Calculated properties

BaPtAuBi$_2$, slab model of the (100) surface, film thickness ~10 Å, plane indexed on the ordered lattice, As replacing the outermost Bi atoms / DFT-PBEsol / average nearest-neighbor distance 2.793 angstrom / vertical height h between the lowest and highest atoms 7.546 angstrom / substituent–host NN distance in the slab 2.431 angstrom